First-principles data

| Crystal | Symmetry | Case | Functional | Isomeric shift of Np referred to NpAl$_{2}$ [mm/s] |
|---|---|---|---|---|
| Na3Pa2NpN6 | C2/m | 237Np Mössbauer spectrum | DFT-r2SCAN | -27 |
| NpN | Fm-3m | 237Np Mössbauer spectrum | DFT-r2SCAN | 3 |
| orthorhombic NpAgYS$_{4}$ | Imma, orthorhombic | 237Np nuclear gamma resonance (NGR) spectrum | r²SCAN+rVV10 | -3 |
| monoclinic NpAgLi$_{2}$Se$_{4}$ | P2/m, monoclinic | 237Np nuclear gamma resonance (NGR) spectrum | DFT-r2SCAN | -1 |